We ran r2SCAN with independent particles and HSE06's gap, at 589 nm on HgSnF₆ (R3̄, rhombohedral) and found that its double refraction at 589 nm (if that is longer than the direct-gap wavelength) is 0.012 and its sub-direct-gap refractive index n(589 nm) is 1.55. When CsSn₂Cl₅ (I4/mcm, tetragonal) is calculated with r2SCAN+rVV10 with independent particles and HSE06's gap, at 589 nm, the double refraction at 589 nm (if that is longer than the direct-gap wavelength) is 0.091 and the sub-direct-gap refractive index n(589 nm) is 2.09. We ran r2SCAN with independent particles and HSE06's gap, at 589 nm on K34Cd5SiO24 (P31m) and found that its double refraction at 589 nm (if that is longer than the direct-gap wavelength) is 0.013 and its sub-direct-gap refractive index n(589 nm) is 1.80. When Sn₂SiSF₆ (P1, triclinic) is calculated with r2SCAN+rVV10 with independent particles and HSE06's gap, at 589 nm, the double refraction at 589 nm (if that is longer than the direct-gap wavelength) is 0.333 and the sub-direct-gap refractive index n(589 nm) is 2.02. When ZnSn₄O₂(BO₃)₂ (P4̄, tetragonal) is calculated with r2SCAN with independent particles and HSE06's gap, at 589 nm, the double refraction at 589 nm (if that is longer than the direct-gap wavelength) is 0.114 and the sub-direct-gap refractive index n(589 nm) is 2.15. We ran r2SCAN+rVV10 with independent particles and HSE06's gap, at 589 nm on Li11Ta3O9F4 (Cm) and found that its double refraction at 589 nm (if that is longer than the direct-gap wavelength) is 0.379. When TcO₃F (pertechnetyl fluoride) (P4̄2₁m, tetragonal) is calculated with r2SCAN+rVV10 with independent particles and HSE06's gap, at 589 nm, the double refraction at 589 nm (if that is longer than the direct-gap wavelength) is 0.137 and the sub-direct-gap refractive index n(589 nm) is 2.37. When SnF₃ (Fm3̄m, cubic) is calculated with r2SCAN with independent particles and HSE06's gap, at 589 nm, the double refraction at 589 nm (if that is longer than the direct-gap wavelength) is 0.000 and the sub-direct-gap refractive index n(589 nm) is 1.58.